Compound, Symmetry, Functional, Result
hexagonal HgSe, P6₃/mmc, r2SCAN, N(E) within ~0.2 eV of EF 0.217 states/eV per atom; mean magnitude of the group velocity on the Fermi surface 1.960 10⁵ m/s
tetragonal NiAu₅Sb, P4/mmm, PBEsol, N(E) within ~0.2 eV of EF 0.533 states/eV per atom; modulus of rigidity (Hill average) 27.20 GPa; VRH Young's modulus 76.34 GPa; c11 155.2 GPa; c12 119.1 GPa; c13 118.4 GPa